Calculated properties

[HSE] ZrSi2-type hafnium digermanide: computed electronic band gap = 0.00 eV; vs lab value: band gap = 0 eV (a metal, no gap)
[MACE-MPA-0 (machine-learned potential)] Mg4GaPb (Imma): B_0 = 37 GPa